First-principles data

- pristine (010) facet of Pnma NiSi (smallest lattice constant b), Si atom (in ClH2Si; bonded to 2 H and Cl, and to Si of the surface) of reacted SiH2Cl2 (split into ClH2Si (on Ni and Si) and Cl (on Si)), surface coverage 0.89 nm⁻²: PBEsol ΔSCF on r2SCAN+rVV10 geometries (remark: not checked against measurements; the thin slab distorts; the surface is metastable, as it has a lower form; other products may be lower) work-function-corrected Si 2p3/2 BE shift (adsorbate-free surface Φ added) relative to Si coordinated by 2 H and 2 Cl in gas-phase SiH₂Cl₂ -3.34 eV
- gas-phase reaction EtCpH → cyclo[C(CH2)CH2CHCHCH] + CH3, EtCpH: 1-ethylcyclopentadiene: r2SCAN+rVV10//PBE0-D3(BJ) 298 K enthalpy of reaction 249.9 kJ/mol